First-principles data

Task: estimate the r²SCAN+D3(BJ) result for Hf2Ni2BiSb in C2/m (remark: doubtful: the cell and its end members may not have kept one structure).
Answer: E_mix (ref. HfNiBi and HfNiSb, both Pmma) -3.803 meV atom⁻¹